DFT results

Compound; Symmetry; Functional; Result
GaRhMnNb; F4̄3m, cubic; DFT-r2SCAN; "Nb 4d PDOS at E_F (states/eV/Nb atom) 0.76; Mn 3d PDOS at E_F (states/eV/Mn atom) 0.97; Rh 4d PDOS at E_F (states/eV/Rh atom) 0.58; Ga 4s PDOS at E_F (states/eV/Ga atom) 0.037; Ga 4p PDOS at E_F (states/eV/Ga atom) 0.18"
Pd₂RhSc₄; R3̄m, rhombohedral; DFT-r2SCAN; "real part of the dielectric function at 633 nm -2.9; absorptive part ε_2 of the complex permittivity for 633 nm light 13"
V5WAl2; P-4m2; DFT-r2SCAN; density ρ 7.29 g/cm3
Y2Pd4Zn5; Fmmm; DFT-r2SCAN; "average Bader charge of Y 1.77 e; average Bader charge of Pd -0.92 e; average Bader charge of Zn 0.03 e"